Calculated properties

We ran SevenNet-l3i5 (machine-learned potential) on Lu3RhNi2 (space group P4/mmm, tetragonal) and found that its heat of formation is -0.66 eV/atom.

We ran HSE06 on Pb3MgSnTe5 (space group R3m, rhombohedral) and found that its heat of formation is -0.52 eV/atom.

We ran PBEsol on InGa4Bi5 (space group I-4m2, tetragonal) and found that its heat of formation is 0.06 eV/atom.

When Ti2C (space group P-3m1) is calculated with LAK, the heat of formation is -0.68 eV/atom.

When Ba2Sr2ZnCd (space group Amm2, orthorhombic) is calculated with AM05 (remark: doubtful: it includes the strain energy of another functional's geometry), the heat of formation is -0.14 eV/atom.

When Li2GeSe3 (space group Imm2, orthorhombic) is calculated with PBEsol, the heat of formation is -0.75 eV/atom.

When Ti2MoTe6 (space group C2/m, monoclinic) is calculated with vdW-DF-C09, the heat of formation is -0.50 eV/atom.

We ran TPSS on Pt2FePd5 (space group I4/mmm, tetragonal) (remark: doubtful: it includes the strain energy of another functional's geometry) and found that its heat of formation is -0.07 eV/atom.

When Hg2SnPbAs4 (space group I-42m, tetragonal) is calculated with TM, the heat of formation is 0.14 eV/atom.

We ran MACE-MPA-0 (machine-learned potential) on Fe3Zn (space group P4/mmm, tetragonal) and found that its heat of formation is 0.07 eV/atom.

When La2Y2TeSe3At4 (space group Cm, monoclinic) is calculated with HSE06+D3(BJ), the heat of formation is -1.88 eV/atom.

When PbSnSSe (space group P2/m) is calculated with PBEsol, the heat of formation is -0.49 eV/atom.

When Ru2Ag (space group P-6m2, hexagonal) is calculated with RPA@PBEsol (remark: doubtful: it includes the strain energy of another functional's geometry), the heat of formation is 0.32 eV/atom.

We ran PBEsol on Ta2Nb4Mo3W3 (space group Cm, monoclinic) and found that its heat of formation is -0.08 eV/atom.

When Ir3Rh (space group Pm-3m) is calculated with PET-OMat-S (machine-learned potential), the heat of formation is -0.01 eV/atom.

When Ca4AsSe2Cl (space group I4/mmm, tetragonal) is calculated with LDA, the heat of formation is -1.99 eV/atom.

We ran HSE06 on InGa4P4Sb (space group Cm, monoclinic) and found that its heat of formation is -0.39 eV/atom.

We ran BLYP on Pt2SiGe2 (space group Cm) (remark: doubtful: it includes the strain energy of another functional's geometry) and found that its heat of formation is -0.14 eV/atom.

When Mg2Cd4S3Se3 (space group Cm) is calculated with HSE06, the heat of formation is -0.90 eV/atom.

When InGa6N4Sb3 (space group Cm, monoclinic) is calculated with r2SCAN, the heat of formation is -0.04 eV/atom.

We ran r2SCAN on Mg3HgO4 (space group Imm2, orthorhombic) and found that its heat of formation is -2.18 eV/atom.

When MgGeTe2 (space group R-3m, rhombohedral) is calculated with PBEsol, the heat of formation is -0.43 eV/atom.

We ran PET-OMat-S (machine-learned potential) on CaScTeSe (space group R3m) and found that its heat of formation is -1.55 eV/atom.

We ran PBEsol on Ir6Ge2Si (space group P-6, hexagonal) and found that its heat of formation is -0.07 eV/atom.